HfNiAl5 (P4/mmm)
functional: PBEsol+DMFT
highest long-lived on-site d-electron moment in the paramagnetic (PM) phase: 0.014 μ_B
largest equal-time local magnetic moment of any d shell: 0.935 μ_B
quasiparticle mass enhancement: 1.022

tetragonal Ga2MoNb2 (101) surface (P4/mbm), t_film = 7.8 Å
functional: PBEsol+DMFT
highest long-lived on-site d-electron moment in the paramagnetic (PM) phase: 0.129 μ_B
largest equal-time local magnetic moment of any d shell: 1.806 μ_B
quasiparticle mass enhancement: 1.112

rhombohedral MoTa4S10 (R3m), vanadium-for-Ta substitution (site 4 of 4), doped with 8.33% vanadium
functional: PBEsol+DMFT
highest long-lived on-site d-electron moment in the paramagnetic (PM) phase: 1.226 μ_B
largest equal-time local magnetic moment of any d shell: 2.071 μ_B

La3CoAl3Sn2 (P31m), neutral La vacancy, 27-atom cell
functional: PBEsol+DMFT
highest long-lived on-site d-electron moment in the paramagnetic (PM) phase: 0.376 μ_B
largest equal-time local magnetic moment of any d shell: 1.491 μ_B

monoclinic Pt2RhGe4 (010) surface (C2/m), t_film = 5.0 Å
functional: PBEsol+DMFT
highest long-lived on-site d-electron moment in the paramagnetic (PM) phase: 0.060 μ_B
largest equal-time local magnetic moment of any d shell: 1.160 μ_B
quasiparticle mass enhancement: 1.026

La2FeAlO6 (C2/m)
functional: PBEsol+DMFT
remark: not the ground state
highest long-lived on-site d-electron moment in the paramagnetic (PM) phase: 4.677 μ_B
largest equal-time local magnetic moment of any d shell: 4.707 μ_B

Mn3Sb, (111)-oriented film, approximately 9 Å thick, with Ni on the outermost Mn sites
functional: PBEsol+DMFT
highest long-lived on-site d-electron moment in the paramagnetic (PM) phase: 2.649 μ_B
largest equal-time local magnetic moment of any d shell: 3.056 μ_B

rhombohedral Ga3Rh4Cr (R-3m)
functional: PBEsol+DMFT
highest long-lived on-site d-electron moment in the paramagnetic (PM) phase: 3.690 μ_B
largest equal-time local magnetic moment of any d shell: 3.882 μ_B

cubic CoMnNbHf (F-43m)
functional: PBEsol+DMFT
highest long-lived on-site d-electron moment in the paramagnetic (PM) phase: 0.639 μ_B
largest equal-time local magnetic moment of any d shell: 1.824 μ_B

orthorhombic InSn2Ni3 (Cmcm)
functional: PBEsol+DMFT
highest long-lived on-site d-electron moment in the paramagnetic (PM) phase: 0.050 μ_B
largest equal-time local magnetic moment of any d shell: 0.968 μ_B
quasiparticle mass enhancement: 1.206

trigonal Al4CuCo (P3m1), neutral Cu-on-Al antisite defect (next to 6 Al, 3 Co and 3 Cu), 24-atom host supercell
functional: PBEsol+DMFT
highest long-lived on-site d-electron moment in the paramagnetic (PM) phase: 0.361 μ_B
largest equal-time local magnetic moment of any d shell: 1.406 μ_B

tetragonal CoFeTi2Sb2 (I-42d), neutral Fe-on-Co antisite defect, 24-atom host supercell
functional: PBEsol+DMFT
highest long-lived on-site d-electron moment in the paramagnetic (PM) phase: 1.080 μ_B
largest equal-time local magnetic moment of any d shell: 1.901 μ_B

triclinic MnTlLi2Br6 (100) surface (P-1), t_film = 15.6 Å
functional: PBEsol+DMFT
highest long-lived on-site d-electron moment in the paramagnetic (PM) phase: 4.195 μ_B
largest equal-time local magnetic moment of any d shell: 4.282 μ_B

tetragonal FeTa5 (110) surface (P4/mmm), t_film = 4.5 Å
functional: PBEsol+DMFT
highest long-lived on-site d-electron moment in the paramagnetic (PM) phase: 0.334 μ_B
largest equal-time local magnetic moment of any d shell: 1.794 μ_B
quasiparticle mass enhancement: 1.084

Co2Ni2Cu (P-3m1)
functional: PBEsol+DMFT
highest long-lived on-site d-electron moment in the paramagnetic (PM) phase: 0.764 μ_B
largest equal-time local magnetic moment of any d shell: 1.603 μ_B
quasiparticle mass enhancement: 2.092

HfNbMn2 (P4/mmm), W substituting for Nb, 1 in 8
functional: PBEsol+DMFT
highest long-lived on-site d-electron moment in the paramagnetic (PM) phase: 0.301 μ_B
largest equal-time local magnetic moment of any d shell: 1.882 μ_B

CoPdO2 delafossite
functional: PBEsol+DMFT
highest long-lived on-site d-electron moment in the paramagnetic (PM) phase: 0.092 μ_B
largest equal-time local magnetic moment of any d shell: 1.030 μ_B

hexagonal CoIrRu2 (P-6m2), Ni-for-Ir substitution, doped with 25% nickel
functional: PBEsol+DMFT
highest long-lived on-site d-electron moment in the paramagnetic (PM) phase: 0.488 μ_B
largest equal-time local magnetic moment of any d shell: 1.582 μ_B

tetragonal V2Te (P4/nmm)
functional: PBEsol+DMFT
highest long-lived on-site d-electron moment in the paramagnetic (PM) phase: 0.361 μ_B
largest equal-time local magnetic moment of any d shell: 1.973 μ_B

cubic Al12V (Im-3)
functional: PBEsol+DMFT
highest long-lived on-site d-electron moment in the paramagnetic (PM) phase: 0.562 μ_B
largest equal-time local magnetic moment of any d shell: 1.957 μ_B
quasiparticle mass enhancement: 1.206

trigonal RuVBaO6 (11-20) surface (P312), t_film = 5.1 Å
functional: PBEsol+DMFT
remark: not the ground state
highest long-lived on-site d-electron moment in the paramagnetic (PM) phase: 0.722 μ_B
largest equal-time local magnetic moment of any d shell: 1.569 μ_B

cubic Ni7Cr (Fm-3m)
functional: PBEsol+DMFT
highest long-lived on-site d-electron moment in the paramagnetic (PM) phase: 3.046 μ_B
largest equal-time local magnetic moment of any d shell: 3.434 μ_B

MnSnIn4S8 (R3m), neutral S vacancy (next to 3 In and 1 Sn), 28-atom cell
functional: PBEsol+DMFT
remark: not the ground state
highest long-lived on-site d-electron moment in the paramagnetic (PM) phase: 4.089 μ_B
largest equal-time local magnetic moment of any d shell: 4.179 μ_B

VSn2 (P6422), (0001) surface, 4.9 Å film
functional: PBEsol+DMFT
highest long-lived on-site d-electron moment in the paramagnetic (PM) phase: 3.181 μ_B
largest equal-time local magnetic moment of any d shell: 3.424 μ_B

trigonal Sn2VMoS8 (P3m1), Br-for-S substitution (site 2 of 8), 1/32 substitution
functional: PBEsol+DMFT
highest long-lived on-site d-electron moment in the paramagnetic (PM) phase: 0.751 μ_B
largest equal-time local magnetic moment of any d shell: 1.920 μ_B

Ti2Pd2In, (100) film, about 11 Å thick (on the ordered crystal's own axes), with Pt for the outermost Pd
functional: PBEsol+DMFT
highest long-lived on-site d-electron moment in the paramagnetic (PM) phase: 0.549 μ_B
largest equal-time local magnetic moment of any d shell: 1.689 μ_B
quasiparticle mass enhancement: 1.290

cubic MnO2 (manganese dioxide) (Fd-3m)
functional: PBEsol+DMFT
remark: not the ground state
highest long-lived on-site d-electron moment in the paramagnetic (PM) phase: 2.939 μ_B
largest equal-time local magnetic moment of any d shell: 3.145 μ_B

monoclinic Cr3Sr2As2O2 (C2)
functional: PBEsol+DMFT
highest long-lived on-site d-electron moment in the paramagnetic (PM) phase: 3.631 μ_B
largest equal-time local magnetic moment of any d shell: 3.742 μ_B

trigonal CrTaN (P31m)
functional: PBEsol+DMFT
highest long-lived on-site d-electron moment in the paramagnetic (PM) phase: 0.476 μ_B
largest equal-time local magnetic moment of any d shell: 2.072 μ_B
quasiparticle mass enhancement: 1.403

orthorhombic MoSi3C4 (Pmm2), Ga-for-Si substitution (site 2 of 2), doped with 16.7% gallium
functional: PBEsol+DMFT
highest long-lived on-site d-electron moment in the paramagnetic (PM) phase: 0.592 μ_B
largest equal-time local magnetic moment of any d shell: 1.843 μ_B

tetragonal Ti2MnO4 (I41/amd)
functional: PBEsol+DMFT
highest long-lived on-site d-electron moment in the paramagnetic (PM) phase: 4.758 μ_B
largest equal-time local magnetic moment of any d shell: 4.784 μ_B

trigonal AlMoTiN (P-3m1), C-for-N substitution (next to 6 Mo), 1/8 substitution
functional: PBEsol+DMFT
highest long-lived on-site d-electron moment in the paramagnetic (PM) phase: 0.117 μ_B
largest equal-time local magnetic moment of any d shell: 1.772 μ_B